Computed values

clean TiN(100), ordered monolayer of the phosphonic acid C6H7O3P (R-PO(OH)2 → RPO3H* + ½ H2, R = phenyl), 3.2 molecules per nm², 2 per cell / r2SCAN+rVV10 on rev-vdW-DF2 geometries (remark: this kind of calculation missed its lab check; such changes were mostly too negative) / change in work function on coating: -0.15 eV
clean Cu(111), ordered monolayer of the alkyne C10H18 (R-C≡CH → RCC* + ½ H2, R = octyl), 3.64 molecules per nm², 1 per cell / optB88-vdW on rev-vdW-DF2 geometries (remark: this kind of calculation missed its lab check; such changes were mostly too negative; noisy by about 0.05 eV) / change in work function on coating: -1.68 eV
clean W(110), ordered monolayer of the sulfonic acid C6H6O3S (R-SO3H → RSO3* + ½ H2, R = phenyl), 4.04 molecules per nm², 2 per cell / optB88-vdW on rev-vdW-DF2 geometries (remark: this kind of calculation missed its lab check; such changes were mostly too negative; noisy by about 0.05 eV) / change in work function on coating: -3.09 eV
bare (101) surface of anatase TiO2, ordered monolayer of the carboxylic acid C19H38O2 (R-COOH → RCOO* + H*, R = octadecyl, H* on a surface anion), 3.45 molecules per nm², 2 per cell / rev-vdW-DF2 (remark: this kind of calculation missed its lab check; such changes were mostly too negative) / change in work function on coating (the step in the vacuum level, with no band bending): -1.15 eV
H–Si(100)-2×1 (two H per dimer, one on each Si), ordered monolayer of the alkyne C8H6 (Si-H* + R-C≡CH → Si-CH=CHR*, R = phenyl), 3.38 molecules per nm², 2 per cell / rev-vdW-DF2 (remark: this kind of calculation missed its lab check; such changes were mostly too negative) / change in work function on coating (the step in the vacuum level, with no band bending): -0.88 eV
bare Mo(110), ordered monolayer of the carboxylic acid C9H18O2 (R-COOH → RCOO* + ½ H2, R = octyl), 3.58 molecules per nm², 1 per cell / rev-vdW-DF2 (remark: this kind of calculation missed its lab check; such changes were mostly too negative; a carboxylate has bent over, and binds through its carbon too) / change in work function on coating: -0.93 eV
bare Co(0001), ordered monolayer of the amine C18H39N (R-NH2 → RNH2*, R = octadecyl), 3.81 molecules per nm², 1 per cell / BEEF-vdW on rev-vdW-DF2 geometries (remark: this kind of calculation missed its lab check; such changes were mostly too negative) / change in work function on coating: -2.51 eV
bare rutile SnO2(110), ordered monolayer of the thiol C18H38S (R-SH → RS* + H*, R = octadecyl, H* on a surface anion), 2.33 molecules per nm², 1 per cell / BEEF-vdW on rev-vdW-DF2 geometries (remark: this kind of calculation missed its lab check; sensitive to the slab's thickness; such changes were mostly too negative) / change in work function on coating (the step in the vacuum level, with no band bending): -1.03 eV
clean Ir(111), ordered monolayer of the thiol C12H26S (R-SH → RS* + ½ H2, R = dodecyl), 3.93 molecules per nm², 1 per cell / BEEF-vdW on rev-vdW-DF2 geometries (remark: this kind of calculation missed its lab check; such changes were mostly too negative) / change in work function on coating: -1.83 eV
α-quartz SiO2(0001) with 9.7 geminal silanols per nm², ordered monolayer of the aminosilane C16H21NSi (O-H* + R-SiMe2(NMe2) → O-SiMe2R* + HNMe2, R = biphenyl-4-yl), 1.95 molecules per nm², 2 per cell / BEEF-vdW on rev-vdW-DF2 geometries (remark: this kind of calculation missed its lab check; such changes were mostly too negative) / change in work function on coating (the step in the vacuum level, with no band bending): -0.78 eV
bare (-111) surface of the monoclinic polymorph of HfO2, ordered monolayer of the sulfonic acid C8H18O3S (R-SO3H → RSO3* + H*, R = octyl, H* on a surface anion), 2.29 molecules per nm², 1 per cell / r2SCAN+rVV10 on rev-vdW-DF2 geometries (remark: this kind of calculation missed its lab check; such changes were mostly too negative) / change in work function on coating (the step in the vacuum level, with no band bending): -1.33 eV
α-Al2O3 (surface orientation (0001), no adsorbates), ordered monolayer of the thiol C6H6S (R-SH → RS* + H*, R = phenyl, H* on a surface anion), 5.11 molecules per nm², 2 per cell / BEEF-vdW on rev-vdW-DF2 geometries (remark: this kind of calculation missed its lab check; such changes were mostly too negative) / change in work function on coating (the step in the vacuum level, with no band bending): 0.64 eV
bare Ru(0001), ordered monolayer of the alcohol C12H26O (R-OH → RO* + ½ H2, R = dodecyl), 4.54 molecules per nm², 2 per cell / rev-vdW-DF2 (remark: this kind of calculation missed its lab check; such changes were mostly too negative) / change in work function on coating: -2.06 eV
bare Rh(111), ordered monolayer of the thiol C18H38S (R-SH → RS* + ½ H2, R = octadecyl), 5.36 molecules per nm², 1 per cell / rev-vdW-DF2 (remark: this kind of calculation missed its lab check; such changes were mostly too negative) / change in work function on coating: -2.01 eV
bare Au(111), ordered monolayer of the phosphonic acid C18H39O3P (R-PO(OH)2 → RPO3H* + ½ H2, R = octadecyl), 3.43 molecules per nm², 1 per cell / BEEF-vdW on rev-vdW-DF2 geometries (remark: this kind of calculation missed its lab check; such changes were mostly too negative; without the herringbone reconstruction) / change in work function on coating: -0.60 eV
bare monoclinic WO3(001), ordered monolayer of the carboxylic acid C5H10O2 (R-COOH → RCOO* + H*, R = butyl, H* on a surface anion), 3.69 molecules per nm², 2 per cell / BEEF-vdW on rev-vdW-DF2 geometries (remark: this kind of calculation missed its lab check; such changes were mostly too negative; protons moved, so the layer isn't quite the equation's product) / change in work function on coating (the step in the vacuum level, with no band bending): -1.89 eV
bare Ag(111), ordered monolayer of the carboxylic acid C19H38O2 (R-COOH → RCOO* + ½ H2, R = octadecyl), 4.63 molecules per nm², 1 per cell / BEEF-vdW on rev-vdW-DF2 geometries (remark: this kind of calculation missed its lab check; such changes were mostly too negative) / change in work function on coating: -0.26 eV
clean Ta(110), ordered monolayer of the phosphonic acid C12H27O3P (R-PO(OH)2 → RPO3* + H2, R = dodecyl), 3.72 molecules per nm², 2 per cell / optB88-vdW on rev-vdW-DF2 geometries (remark: this kind of calculation missed its lab check; such changes were mostly too negative; noisy by about 0.05 eV) / change in work function on coating: -2.38 eV
clean Cu2O(111), ordered monolayer of the alcohol C12H26O (R-OH → RO* + H*, R = dodecyl, H* on a surface anion), 4.84 molecules per nm², 3 per cell / BEEF-vdW on rev-vdW-DF2 geometries (remark: this kind of calculation missed its lab check; such changes were mostly too negative; a non-stoichiometric surface may be more stable; not every molecule is bonded to the surface; protons moved, so the layer isn't quite the equation's product; includes a rearrangement of the surface) / change in work function on coating (the step in the vacuum level, with no band bending): -1.54 eV
bare (-111) surface of the monoclinic polymorph of ZrO2, ordered monolayer of the thiol C6H6S (R-SH → RS* + H*, R = phenyl, H* on a surface anion), 4.51 molecules per nm², 2 per cell / optB88-vdW on rev-vdW-DF2 geometries (remark: this kind of calculation missed its lab check; such changes were mostly too negative; protons moved, so the layer isn't quite the equation's product) / change in work function on coating (the step in the vacuum level, with no band bending): -1.00 eV
4H-SiC(0001), with one OH on each top Si atom, ordered monolayer of the aminosilane C22H49NSi (O-H* + R-SiMe2(NMe2) → O-SiMe2R* + HNMe2, R = octadecyl), 2.04 molecules per nm², 1 per cell / rev-vdW-DF2 (remark: this kind of calculation missed its lab check; on the hexagonally stacked one of this polytype's two terraces; such changes were mostly too negative) / change in work function on coating (the step in the vacuum level, with no band bending): -0.02 eV